Computed values

DFT-PBEsol gives CaFe2AsN (Cmcm) an ω_p,min over all directions of 2.42 eV, a free-carrier plasma frequency along the direction where it is highest of 3.30 eV, a √⟨v_F²⟩ of 2.74 10⁵ m/s, a resistivity–mean free path product of 15.6 10⁻¹⁶ Ω m², a product of bulk resistivity and mean free path along the most favourable axis of 12.9 10⁻¹⁶ Ω m² and a resistivity × electron MFP, worst axis of 23.2 10⁻¹⁶ Ω m².